Computed values

Within r2SCAN, MgAl2(AsO4)2(OH)2·8H2O (space group P-1) is found to have a hydrostatic pressure coefficient of the energy gap of 84.2 meV/GPa, a calculated hydrostatic deformation potential of the gap (dE_g/dlnV) of -4.63 eV, a calculated aV (lowest direct gap) of -4.85 eV and a bulk modulus B of 54.9 GPa.
Ga₈As₇P (space group F4̄3m, cubic) was studied in r2SCAN, where its hydrostatic pressure coefficient of the energy gap equals 106 meV/GPa, its calculated hydrostatic deformation potential of the gap (dE_g/dlnV) equals -7.90 eV and its bulk modulus B equals 74.2 GPa.